DFT results

V_S near the interface of amorphous HfO₂ deposited on monolayer WS₂, distance to interface 1 = 1.5 Å, in 1L-WS₂; HSE06+D3(BJ) (remark: one site in one model; this method missed its lab check); thermodynamic charge transition level ε(0/-1) relative to the valence band maximum of monolayer WS₂ 1.53 eV